Simulation summary

[r2SCAN+rVV10//rev-vdW-DF2] reaction 3 MoO2Br2(g) + 7 SiCl4(g) + 11 H2(g) → Mo3Si(s) + 6 SiBrCl3(g) + 10 HCl(g) + 6 H2O(g) (remark: this method missed its lab check, putting depositions too far uphill): ΔEel for the reaction = 3.50 eV, free energy of reaction, ΔGr, at 200 °C and a partial pressure of 1 bar for each gas = 3.02 eV, free energy of reaction, ΔGr, at 300 °C and a partial pressure of 1 bar for each gas = 2.68 eV, free energy of reaction, ΔGr, at 400 °C and a partial pressure of 1 bar for each gas = 2.36 eV
[r2SCAN with half a core hole] amorphous In-Ga-Zn-O (In:Ga:Zn = 1:4:1), O atom (neighbours Ga at 1.84 Å (which has 4 O), Zn at 2.04 Å (5 O), Ga at 2.18 Å (5 O), In at 2.27 Å (6 O)), defect-free, quenched sample 5, 1 eV broadening, energy scale calibrated to ZnO's measured peak (remark: such values missed their lab check; a learned potential made the glass): rising-edge energy at 0.25 Mb in the O K-edge absorption spectrum = 532.37 eV, O K-edge XAS intensity-weighted average energy (IWAE, 528–548 eV) = 538.75 eV, O K-edge XAS peak position (1st of 2 peaks) = 534.4 eV, absorption peak position E_peak at the O K edge (peak 2 of 2) = 538.6 eV
[r²SCAN] O vacancy near the o-HfO2(100)/a-Al2O3 interface, 5.1 Å into the amorphous Al2O3 from interface 2, at a site bonded to 3 Al (remark: one site in one model; shallow levels aren't counted; a lower structure may be missing): lowest-energy charge state with the Fermi level at the valence-band maximum of orthorhombic HfO2 = 2 e, most stable charge state for EF at the conduction band minimum of orthorhombic HfO2 = 0.00 e
[PBEsol on r2SCAN geometries] rearranged form of bare β-Si3N4(0001), one impact of a neutral 50 eV Ar atom, incident along the normal, on a line that passes 0.67 Å from N 0.5 Å below the top and 1.64 Å from Si 0.9 Å below the top, slab at 0 K, at the moment of the greatest force on the projectile (remark: not checked against measurements; one trajectory, not a mean): PE vs. resting slab + distant projectile = 9.05 eV
[HSE06] an O vacancy near the interface of monoclinic HfO2(001) on amorphous SiO2, 1.5 Å into the monoclinic HfO2 from interface 1 (remark: one site in one model; shallow levels aren't counted; the defect moves or rebonds away from this site; its rebonding leaves an atom further out short of a bond): charge state of lowest formation energy, Fermi level at the CBM of monoclinic HfO2 = -2 e
[r²SCAN] gallium zinc oxide (amorphous, 5 Ga per 1 Zn), O atom (bonded to 2 Ga and 1 Zn; 3.34 Å from the defect) at an O vacancy with one H 3.9 Å away (charge +1; as H on metal; the missing O was bonded to 3 Ga; the metals nearest to the vacant site are Ga at 1.8 Å, Ga at 2.1 Å, Ga at 2.4 Å, Ga at 2.9 Å and Ga at 3.2 Å) (remark: such values missed their lab check; a learned potential made the glass): oxygen-17 quadrupolar coupling C_Q = 6.01 MHz, asymmetry parameter η of the electric field gradient tensor = 0.23
[ωB97M-V//ωB97X-D3(BJ)] gas-phase ligand exchange between WH(CH3)5 and SiH4 to form WH2(CH3)4 and SiH3CH3: Eckart transmission coefficient for the highest-energy transition state at 100 °C = 1, Eckart transmission coefficient for the highest-energy transition state at 200 °C = 1, Eckart transmission coefficient for the highest-energy transition state at 300 °C = 1, Eckart transmission coefficient for the highest-energy transition state at 400 °C = 1
[RPBE-D3//r2SCAN+rVV10] SiMe3(OMe) adsorbed on bare monoclinic ZrO2(-111), coverage 0.75 per nm², intact (remark: not checked against measurements; at best metastable, as a reacted form is lower in r2SCAN+rVV10): E_slab+ads − E_slab − E_ads,free = -1.06 eV
[r²SCAN] an extra Bi atom in amorphous W2C, relaxed from the largest voids, mean over sites (remark: not checked against measurements; a learned potential made the glass; an estimate, as the glass settled further at some sites): solution energy referenced to bulk Bi = 4.31 eV
[RPBE at r2SCAN's lattice] zinc-blende InP [F-43m], Be on In's site next to Sn on In's site, charge 0, Cs symmetry, local vibrational mode: the 3rd highest of 6: vibrational wavenumber in the harmonic approximation using a cell with 64 sites and a single k point = 427 cm^-1
[r2SCAN+rVV10] Ru(0001)-(2×2)-O (hcp hollow, 1/4 ML), gain peak (mostly the antisymmetric C-H stretch of CH3 bonded to N; the higher in wavenumber of 2 such) in the infrared difference spectrum (after less before, reacting groups only, field normal to the surface, 20 cm-1 line width) of the step Ti(NMe2)4 → Ti(NMe2)3* + NMe2*, 1.0 nm² cell (remark: such values missed their lab check in r2SCAN+rVV10; the product may have lower forms): band position (harmonic approximation) = 3083 cm^-1
[r2SCAN on r2SCAN+rVV10 geometries] vitreous WO3, reaction W-O + H2S → W-SH + H-O of one molecule with one W-O bond, lowest found in a search over such bonds (remark: barely checked against measurements; a learned potential made the glass; its cells are open ones, with large voids; probably about 0.2 eV too low, to judge by coupled cluster on molecules; the search is unsure in glasses with a metal; the attacked bond doesn't fully break): energy of the activated complex relative to the free gas and the bare glass = -0.03 eV